Simulation summary

Compound	Case	Theory	Remark	a_iso(¹⁴N) [MHz]	¹⁴N dipolar HFCC A_dip (A∥ = A_iso + 2A_dip) [MHz]	Quadrupolar coupling constant CQ for nitrogen-14 [MHz]	Local spin population from Voronoi analysis [electrons]
wurtzite AlN	Ta atom occupying an Al lattice site (TaAl), charge +1, spin 1/2, about Cs symmetry, nucleus: N with 3 Al at 1.91 Å and 1 Ta at 2.08 Å, 2.08 Å from the atom with the most spin	DD-PBE0 on HSE06 geometries	-	-3.21	2.30	-0.50	0.060
hexagonal BN	Be-N pair (BeB–NB), at the measured lattice, charge 0, spin 1/2, about Cs symmetry, nucleus: N with 3 N at 1.34 to 1.40 Å, part of the defect and with the most spin	PBEsol on HSE06 geometries	-	17.6	26.4	-5.89	0.380
alpha-GaN	Zn-vacancy pair (ZnGa–VN), charge +1, spin 1/2, about Cs symmetry, nucleus: N with 4 Ga at 1.90 to 1.98 Å, 1.9 Å from the atom with the most spin, mean of 2 alike	PBEsol on HSE06 geometries	this charge is never the stable one	5.78	1.60	0.54	0.034